Simulation summary

r2SCAN ΔSCF on r2SCAN+rVV10 geometries predicts that an F atom (bonded to C, and to Mo of the surface; one of 2 alike) of intact adsorbed CF3 on bare Mo(110) (coverage 0.89 per nm²) (remark: not checked against measurements) has a ΔBE(F 1s) vs. F bonded to H in HF(g) (adsorbate-free surface work function Φ added) of -3.31 eV, a F 1s BE shift, initial-state part (adsorbate-free surface WF added, reference: F bonded to H in gas-phase HF) of 1.56 eV and a F 1s BE shift due to final-state effects, referenced to F bound to H in HF vapor (WF of the adsorbate-free surface added to the BE) of -4.87 eV.
PBEsol on r2SCAN geometries predicts that Os migration by the vacancy mechanism in WC in P-6m2 (on W's site, paired with a vacancy of W) (remark: not checked against measurements) has a solute–vacancy binding energy (positive = attractive) of 0.38 eV.